DFT results

crystal  space group  method  remark  E<sub>form</sub> [eV atom⁻¹]
NaSbSSe  R3m  LDA  -  -0.67
BaTiS<sub>3</sub>  R-3c  r2SCAN+D3(BJ)-ATM  -  -2.00
VWSe2Te2  P-6m2  r2SCAN  doubtful: it includes the strain energy of another functional's geometry  -0.45
Au<sub>3</sub>SbSe<sub>4</sub>  I-42m  PET-OMAD-S (machine-learned potential)  -  0.07